| formula | symmetry | case | method | threshold energy hν for an absorption coefficient of 1 per micron [eV] |
|---|---|---|---|---|
| rhombohedral InGaSe2 | R3m | gap: HSE06, wavelength: 821, thickness: 500 | r2SCAN with independent particles and HSE06's gap, where absorption reaches 1 per μm | 1.59 |